Calculated properties

[HSE06] CdZn4O5 in R3m: lowest q = 0 optical phonon frequency ν_opt (minus sign if imaginary) = 42.44 cm^-1
[PBEsol] TiO₂(B) in C2/m, #12, +0.5% uniaxial strain along [001]: lowest q = 0 optical phonon frequency ν_opt (minus sign if imaginary) = 123.0 cm^-1, average high-frequency dielectric constant = 6.069, polarization-averaged long-wavelength refractive index = 2.463; vs observed: unstrained TiO2 (phase not stated): refractive index 2.586; unstrained TiO2 (rutile, P42/mnm): electronic permittivity 7.37 (weighted mean over directions)
[CHGNet 0.3.0+D3(BJ) (machine-learned potential)] tetragonal Cs₂SeI₄ in I4/mmm, #139, -2.4% biaxial strain in the (001) plane: lowest q = 0 optical phonon frequency ν_opt (minus sign if imaginary) = -33.43 cm^-1
[PET-MAD-S 1.6 (machine-learned potential)] orthorhombic PdGeTe in Pmn2₁, #31: lowest q = 0 optical phonon frequency ν_opt (minus sign if imaginary) = 81.76 cm^-1